Simulation summary

The removal of one surface atom as H2O(g) on reconstructed fluorinated β-Ga₂O₃(010) with terminal and bridging F after adsorption of 5.8 HF/nm² (1.37 nm² surface cell) was studied in RPBE//r2SCAN+rVV10 (remark: not checked against measurements; a rebuilt layer, which a real surface needn't reach; an upper bound), where its removal energy of the most easily removed site found, with surface species providing any ligands equals 0.76 eV.